Computed values

According to DFT (r2SCAN), Mo occupying Si sites at the coincidence-lattice interface of tetragonal MoSi$_2$(110) against N-terminated TaN(0001) (WC structure) (one antisite atom per 0.71 nm², matched at 4:9 surface cells, rotated by 0.1°, TaN strained by 2.8% and 2.5%) (remark: not checked against measurements; an idealized interface, with no sites tried inside the TaN; the host has moments that may be an artifact; the fracture surfaces are metastable) has an antisite segregation energy to the free MoSi$_2$ fracture surface relative to a substitutional site in bulk MoSi$_2$ (negative if bound) of -3.79 eV.
At the DFT (r2SCAN) level, substitutional Si on Mo sites at the MoSi$_2$(110)/TiN(111) interface (tetragonal MoSi$_2$, Ti-terminated TiN) (one antisite atom per 0.71 nm², matched at 4:9 surface cells, rotated by 0.1°, TiN strained by 0.9% and 0.6%) (remark: not checked against measurements; an idealized interface, with no sites tried inside the TiN; the conductor would break within itself first) shows a free-surface segregation energy from a substitutional site in bulk MoSi2 (negative if bound) (antisite atom on the TiN fracture surface) of -4.67 eV.